Computed values

| Crystal | Space group | Case | Theory | Result |
|---|---|---|---|---|
| beta-Ga2Se3 | Cc | - | r²SCAN | average linear thermal expansion coefficient at 1000 K 10.6 ppm/°C; average linear thermal expansion coefficient at 1300 K 10.6 ppm/°C |
| ordered CdSe0.25S0.75 | #31 | - | r²SCAN+rVV10 | distance between the nearest cadmium and sulfur atoms 2.53 Å; distance between the nearest cadmium and selenium atoms 2.63 Å |
| Ba2PtZrO6 | Fm-3m | holes | HSE06 + SOC | Seebeck coefficient (1e+18 cm⁻³ doping, 300 K) 695 uV/K; Seebeck coefficient (1e+19 cm⁻³ doping, 300 K) 497 uV/K; Seebeck coefficient (1e+20 cm⁻³ doping, 300 K) 301 uV/K; Seebeck coefficient (1e+21 cm⁻³ doping, 300 K) 128 uV/K |
| GaSiTe | #166 | - | r²SCAN+rVV10 | average Ga vibrational frequency ωav 169 cm^-1; average Si vibrational frequency ωav 317 cm^-1; average Te vibrational frequency ωav 111 cm^-1 |